DFT results

HfWO4 (space group Cmmm) by DFT-PBEsol → volume 12 A^3/atom